Computed values

At the r2SCAN+rVV10 level, an InAl<sub>2</sub>Sb<sub>3</sub>(010) slab (space group Imm2, orthorhombic) shows an E<sub>surf</sub> of 0.67 J/m^2. At the r²SCAN level, RaIn4Se7 (space group C2/c) shows a bulk modulus K of 22 GPa. According to r²SCAN, CaNb2O6 (space group P-3) has an electronic dielectric constant of 4.16, a lowest zone-center optical phonon frequency of 128 1/cm, a max. Gamma-point phonon frequency (incl. LO/TO splitting) of 798 1/cm, a lowest polar transverse optical phonon frequency ω<sub>TO</sub> of 187 1/cm and a static birefringence of 2.26. According to r²SCAN, silver metaantimonate (space group F-43m, cubic) (temperature: 300) has a r2SCAN-BTE phonon thermal conductivity at 300 K, maximised over all directions of 1.57 W/m-K, an isotope-pure κ<sub>ph</sub> at T = 300 K, averaged over directions (BTE, r2SCAN) of 1.59 W/m-K, a four-phonon scattering rate of heat-carrying phonons normalized to their total rate at 300 K (Boltzmann equation, r2SCAN functional) of 21.0 %, a phonon mean free path at which the normalized cumulative κ<sub>L</sub> reaches 0.5 (BTE with r2SCAN, T = 300 K) of 1.4 nm, a r2SCAN-BTE κ<sub>l</sub> ∥ a at 300 K of 1.57 W/m-K and a κ<sub>lat</sub>,b (300 K, BTE, r2SCAN) of 1.57 W/m-K. At the r²SCAN level, HfMo<sub>6</sub>S<sub>8</sub> (space group P1, triclinic) shows a magnetic moment per atom of 0.00 μ_B/atom. At the HSE06 level, LaYMgSiO<sub>6</sub> (space group P2<sub>1</sub>, monoclinic) shows a magnetic moment per atom of 0.00 μ_B/atom. At the Boltzmann equation in the hybrid HSE06 level, La<sub>3</sub>CuO<sub>6</sub> (space group P2/m, monoclinic) shows a fractional contribution of the wave-like channel to κ<sub>ph</sub> at T = 300 K (BTE, HSE06 force constants) of 7.19 %, a ratio of κ<sub>L</sub> along the most conductive direction to that along the least conductive at 300 K (Boltzmann transport, HSE06) of 1.29, a HSE06 Boltzmann-transport lattice thermal conductivity κ<sub>l</sub> along the poorest-conducting direction at 300 K of 4.20 W/m-K, a mode-averaged phonon linewidth normalized by frequency at 300 K with the HSE06 hybrid functional of 2.5 % and a Tr(κ<sub>ph</sub>)/3 at 300 K at the HSE06 level of 4.93 W/m-K. At the PBEsol level, LiCuSi (space group Pnma) shows a cell volume per atom of 13.8 Å³/atom. At the r2SCAN+U level, Li<sub>6</sub>Mg<sub>7</sub>Ni<sub>12</sub>Ta<sub>2</sub>O<sub>27</sub> (space group P-3m1, trigonal) shows a bulk modulus K of 165 GPa. At the r2SCAN+rVV10 level, cadmium tellurite (space group Pbca, orthorhombic) (temperature: 300) shows a r2SCAN BTE lattice thermal conductivity along c at 300 K of 1.39 W/m-K. At the r²SCAN level, SrTa<sub>3</sub>O<sub>8</sub> (space group Amm2, orthorhombic) shows an E<sub>form</sub> of -3.12 eV atom⁻¹. At the TASK level, CdIn<sub>4</sub>Al<sub>2</sub>As<sub>4</sub>Se<sub>4</sub> (space group I-4m2, tetragonal) shows a calculated E<sub>gap</sub> of 1.18 eV. At the r²SCAN level, a CoZn(310) slab (space group C222<sub>1</sub>, orthorhombic) shows a work function of 4.28 eV. According to r2SCAN+rVV10, a TaNbAs<sub>2</sub>(112) slab (space group Imm2, orthorhombic) has an E<sub>surf</sub> of 2.24 J/m^2. According to r2SCAN+rVV10, the (115) surface of Pb3Bi2Te6 (space group Fddd) has an E<sub>surf</sub> of 0.37 J/m^2. At the r2SCAN+rVV10 level, CuMg<sub>2</sub>Se<sub>6</sub> (space group Pnnm, orthorhombic) shows a shear modulus of elasticity of 24 GPa and a Young's modulus of elasticity of 63 GPa. At the r²SCAN level, TiAl7 (space group P4/nmm) shows an E<sub>form</sub> of -0.20 eV atom⁻¹. According to r²SCAN, BaLa<sub>5</sub>In<sub>2</sub> (space group P4/mmm, tetragonal) has a maximum on-site magnetic moment of 0.25 Bohr magnetons, a magnetic polarization J of 0.01 T and an absolute spin polarisation at the Fermi level of 4 %. At the rev-vdW-DF2 level, 1T-NbS2 (space group P-3m1) shows an E<sub>form</sub> of -1.11 eV atom⁻¹. In experiments on NbS2 (phase not stated), the formation enthalpy is -356 kJ/mol (298.15 K). At the r²SCAN level, the (11-1) surface of Ba2SrCa2Ge2N6 (space group C2/c) shows an E<sub>surf</sub> of 0.81 J/m^2. At the r²SCAN level, the (211) surface of Fe3PdN (space group Pm-3m) shows an E<sub>surf</sub> of 1.99 J/m^2. According to r²SCAN, Na<sub>2</sub>InAlSn<sub>4</sub> (space group P2<sub>1</sub>, monoclinic) (temperature: 300) has a r2SCAN-BTE phonon thermal conductivity at 300 K, maximised over all directions of 1.14 W/m-K, an isotope-pure κ<sub>ph</sub> at T = 300 K, averaged over directions (BTE, r2SCAN) of 1.02 W/m-K, a four-phonon scattering rate of heat-carrying phonons normalized to their total rate at 300 K (Boltzmann equation, r2SCAN functional) of 10.1 %, a phonon mean free path at which the normalized cumulative κ<sub>L</sub> reaches 0.5 (BTE with r2SCAN, T = 300 K) of 41.7 nm, a r2SCAN-BTE κ<sub>l</sub> ∥ a at 300 K of 1.01 W/m-K and a κ<sub>lat</sub>,b (300 K, BTE, r2SCAN) of 0.91 W/m-K. According to r²SCAN, W<sub>4</sub>GeSi<sub>7</sub> (space group P4mm, tetragonal) has a spin polarization P of the electric current (P < 0 for minority spin) of 0.00 %, a smallest principal plasma frequency of 2.60 eV, a largest plasma energy ħω_p along any direction of 2.85 eV, a product of bulk resistivity and electron mean free path of 52.5 10⁻¹⁶ Ω m², a resistivity times electron mean free path along the axis where the product is smallest of 47.2 10⁻¹⁶ Ω m² and a worst-axis ρλ product of 55.6 10⁻¹⁶ Ω m². According to r2SCAN+U, Cu<sub>2</sub>Ta<sub>4</sub>O<sub>11</sub> (space group P2<sub>1</sub>, monoclinic) has a magnetic moment per atom of 0.00 μ_B/atom.